Computed values

When AlCrO7V in P1 is calculated with r2SCAN, the magnetic moment per atom is 0.00 Bohr magnetons per atom. When FeO6OsPb2 in I4mm is calculated with PBE, the magnetic moment per atom is 0.20 Bohr magnetons per atom.